Computed values

[r²SCAN+rVV10] Ga2BiSe4 (space group P4/nnc, No. 126) (remark: without LO-TO splitting): highest zone-center phonon = 296 cm-1
[r²SCAN with spin–orbit coupling] In2GeS (space group I-42d), electrons (remark: The undoped crystal's own electrons and holes change the coefficient by 10 μV/K or more up to 10¹⁸ per cm³ at 600 K and up to 10¹⁸ at 900 K, and the second set's often at heavier doping and lower temperature too. Those values hang on the gap, and on giving electrons and holes the same relaxation time. r2SCAN usually makes a gap too narrow. HSE06 gives these bands a gap of 0.70 eV): highest power factor over relaxation time (300 K) = 0.76 ×10¹⁰ W/(m K² s), highest power factor over relaxation time (600 K) = 2.1 ×10¹⁰ W/(m K² s), highest power factor over relaxation time (900 K) = 4.0 ×10¹⁰ W/(m K² s)
[r²SCAN with spin–orbit coupling] Cu2RbBr3 (space group Cmcm, No. 63), free carriers (electrons): highest power factor over relaxation time (300 K) = 2.3 ×10¹⁰ W/(m K² s), highest power factor over relaxation time (600 K) = 6.4 ×10¹⁰ W/(m K² s), highest power factor over relaxation time (900 K) = 11 ×10¹⁰ W/(m K² s)
[r²SCAN] AgNO3 (space group R3c, No. 161): mean on site force constant (Ag) = 48 N/m, mean on site force constant (N) = 876 N/m, mean on site force constant (O) = 356 N/m